Mg5Pb (10-10) in P-62m, slab thickness = 9.6 Å / PBEsol (remark: doubtful) / electronic density of states near the Fermi level (within about 0.2 eV) 0.463 states/eV per atom
PbSnSe3 in P3m1, ultrathin sheet, number of layers: 1 / LDA / electronic density of states near the Fermi level (within about 0.2 eV) 0.363 states/eV per atom
WVO4 in Cmmm / PBE (remark: not the ground state) / electronic density of states near the Fermi level (within about 0.2 eV) 0.414 states/eV per atom / spin polarization near the Fermi level 43.23 % / largest atomic spin magnetic moment 1.772 Bohr magnetons
alpha-ZrSi in Pnma, (001) surface, 7.9 Å film / PBEsol / electronic density of states near the Fermi level (within about 0.2 eV) 0.907 states/eV per atom
Ta2VSi6 in C222 / vdW-DF / electronic density of states near the Fermi level (within about 0.2 eV) 0.394 states/eV per atom
TaMo4 (010) in Fmmm, slab thickness = 4.5 Å / LDA / electronic density of states near the Fermi level (within about 0.2 eV) 0.985 states/eV per atom
VSSe in P63mc, ultrathin sheet, 2 monolayers / LDA / electronic density of states near the Fermi level (within about 0.2 eV) 0.822 states/eV per atom
Ni3GeSi2 in Pmmn, (001) surface, 14.3 Å film / PBE / electronic density of states near the Fermi level (within about 0.2 eV) 0.241 states/eV per atom
Zr4CN (010) in Cmmm, slab thickness = 15.3 Å / PBE / electronic density of states near the Fermi level (within about 0.2 eV) 0.682 states/eV per atom
YAlSi in Cmcm, (110) surface, 7.4 Å film / PBEsol / electronic density of states near the Fermi level (within about 0.2 eV) 0.577 states/eV per atom
TaMo2 in Fmmm, (100) surface, 7.9 Å film / RPBE / electronic density of states near the Fermi level (within about 0.2 eV) 1.095 states/eV per atom
Ti4CN3 (010) in C2/m, slab thickness = 4.5 Å / PBEsol (remark: doubtful) / electronic density of states near the Fermi level (within about 0.2 eV) 0.395 states/eV per atom